| crystal | space group | system | method | result |
|---|---|---|---|---|
| Cs2Zn3Te2S2 | Ima2 | - | DFT (r2SCAN) | formation energy -1.0 eV per atom |
| NaSnSbO3 | P213, cubic | - | DFT (r2SCAN) | formation energy -1.4 eV per atom |
| Cu2ZnSiSe2S2 | C2 | - | hybrid DFT (HSE06) | theoretical least direct gap 2.05 eV; theoretical band gap with spin-orbit coupling 2.02 eV; density 4.64 g/cm³; energy above competing phases 11 meV/atom |
| Ba3Rh2O9(01-12) surface | R-3c, rhombohedral | - | DFT (r2SCAN) | ionization potential 5.8 eV |
| NdThNi4 | P6/mmm | (20-23) surface, no spin | DFT-PBEsol | work function 3.3 eV |
| B2TeF6 | P41 | - | r2SCAN+rVV10 | density 2.86 g/cm³; cohesive energy 4.90 eV/atom |
| AcNiC2 | Amm2 | (102) surface, no spin | DFT (r2SCAN) | surface energy 1.1 J/m² |
| SrSi4O9 | C2, monoclinic | - | a search for surface states (r2SCAN) | theoretical part of the gap that surface states fill 0.26 eV; theoretical reach of filled surface states into the gap 0.19 eV; theoretical reach of empty surface states into the gap 0.07 eV |
| Ba2InBi2F(100) surface | P42/mcm, tetragonal | - | r2SCAN+rVV10 | surface energy 0.5 J/m² |
| Cd2SiO4 (cadmium orthosilicate) | Fddd, orthorhombic | - | DFT (r2SCAN) | density 6.01 g/cm³; energy above competing phases -13 meV/atom; cohesive energy 4.67 eV/atom |
| Fe2GaB2 | Cmmm, orthorhombic | compare: mixture | RPBE | volume in RPBE 9.53 Å³ per atom; formation energy in RPBE -0.205 eV per atom; largest moment on an atom in RPBE 1.41 μB |
| AuTaO2F2 | Cmmm, orthorhombic | - | DFT (r2SCAN) | net magnetic moment 0.0 μB per atom |